formula; symmetry; system; functional; remark; result; lab value
γ-TaNO(100) slab; -; film thickness 18.6 Å; PBEsol; -; valence band maximum below the vacuum level 6.86 eV; -
cubic disilver oxide; -; -; HSE06+D3(BJ); -; computed lowest direct band-gap energy E_dir 1.202 eV; band gap = 1.2 eV (300 K)
NbMo5; Cmmm, no. 65; -; PET-MAD-S 1.6 (machine-learned potential); without LO-TO splitting; highest Γ-point phonon frequency 223 1/cm; -
Pd2Pt2Al3Ge; P1, no. 1; -; PBE; -; N(E) within ~0.4 eV of EF 0.229 states/eV per atom; -
BaSrLaRuO6; R3, no. 146; -; LDA; doubtful: it includes the strain energy of another functional's geometry; formation energy from the elements -2.69 eV/atom; -
SrHfSb6; P4/mmm, no. 123; -; LDA; -; formation energy from the elements -0.26 eV/atom; -
gamma′-Cu3Al; -; -; PBE; -; V/N 12.5 A^3/atom; -
HfWO4(101) slab; P4/mmm, no. 123; film thickness 11.4 Å; PET-OMat-S (machine-learned potential); -; surface energy per unit area 1.06 J/m2; -
rock-salt zirconium(IV) carbide; -; Va(Zr)^{0} center, C-rich limit, 32-atom supercell; PBE; -; E_f 7.10 eV; -
HfPt2SSe5; Cm; -; HSE06@PBE; -; computed lowest direct band-gap energy E_dir 1.240 eV; -
AuAlAsBr(010) slab; Cc, no. 9; film thickness 22.8 Å; PBE; -; computed lowest direct band-gap energy E_dir 1.663 eV; -
β-nickel monoaluminide; -; H(i)^{0} center, Ni-rich limit, 32-atom supercell; MACE-MPA-0 (machine-learned potential); -; E_f 0.71 eV; -
Hf2TiSnS8; Cm, no. 8; -; r2SCAN; -; hole eff. mass (directional harmonic avg.) 0.646 m0; -
Zr3VC4; Pm-3m; Ta substituting for V, 1 in 4; TPSS; -; N(E) within ~0.4 eV of EF 0.353 states/eV per atom; -
Heusler LuCu2In; Fm-3m, no. 225; Ag(Cu) center, 6.25% Ag substitution; PBE; -; N(E) within ~0.4 eV of EF 0.357 states/eV per atom; -
beta-lithium aluminide; -; -; PBEsol; -; V/N 15.9 A^3/atom; -
zinc-blende Sn0.5Ge0.5(110) slab; -; 4.3 Å thick hydrogen-passivated film; LDA; -; valence band maximum below the vacuum level 5.04 eV; -
In5GaAs5Sb; P3m1, no. 156; Ga(In)^{0} center (site 5 of 5), 48-site supercell, all Δμ = 0 relative to the elemental phases; r2SCAN; doubtful: it includes the strain energy of another functional's geometry; E_f 0.01 eV; -
ZnCdIn4O8; F-43m; -; PBE0; -; "computed largest Eg near the Fermi energy 3.420 eV; computed electronic gap between occupied and empty levels 3.420 eV"; -
ordered AlP0.75As0.25; Amm2, no. 38; Te(As) center, biaxial ε∥ = -1.2% on (001), doping level 1/4; LDA; -; "lattice parameter along the a axis 3.838 Å; length of lattice vector b 7.675 Å; lattice constant c 11.16 Å; average of the 4 shortest interatomic distances from the doping site 2.623 Å; relative variation of the volume per atom 0.636 %"; -
SnGe2SeTe2(010) slab; Cm, no. 8; film thickness 6.3 Å; r2SCAN; doubtful: it includes the strain energy of another functional's geometry; surface energy per unit area 0.32 J/m2; -
NiRu(11-20) slab; R-3m, no. 166; film thickness 3.9 Å; WC; -; electron work function 4.19 eV; -
TaNbP2; Pmm2; -; MACE-MPA-0 (machine-learned potential); without LO-TO splitting; highest Γ-point phonon frequency 307 1/cm; -
Hf3Zr4N7; P-1, no. 2; C(N) center (next to 6 Zr), 1 out of 14; SevenNet-l3i5 (machine-learned potential); -; energy of substitution 1.24 eV; -
Bi2GaSbS6; -; 2D sheet; RPBE; doubtful; CBM depth below vacuum 4.83 eV; -
magnesium cobalt sulfide (MgCo2S4); Fd-3m, no. 227; Cu(i)^{0} center, 28 atoms per supercell; LDA; doubtful: the moment doesn't fit the electron count, so bands are partly filled on this k-mesh; "net spin magnetisation per cell 0.553 Bohr magnetons; largest on-site spin moment 0.350 Bohr magnetons"; -
TiNbO4(100) slab; I-4m2, no. 119; film thickness 7.8 Å; BLYP; -; electron work function 3.49 eV; -
ordered CdS0.5Se0.5; R-3m, no. 166; Va(Se)^{0} center, 28 atoms per supercell; vdW-DF2; -; N(E) within ~0.4 eV of EF 0.118 states/eV per atom; -
CaPbGe; F-43m, no. 216; -; SevenNet-l3i5 (machine-learned potential); -; V/N 29.7 A^3/atom; -
delta3-molybdenum mononitride; -; Sn(Mo) center (site 2 of 2), 12.5% Sn substitution; r2SCAN; -; N(E) within ~0.4 eV of EF 0.451 states/eV per atom; -
InGaBAs3(11-20) slab; P3m1, no. 156; film thickness 7.9 Å; PBE; -; surface energy per unit area 0.21 J/m2; -
Li2ZnSi3; P3m1, no. 156; -; PBEsol; doubtful: it includes the strain energy of another functional's geometry; formation energy from the elements -0.15 eV/atom; -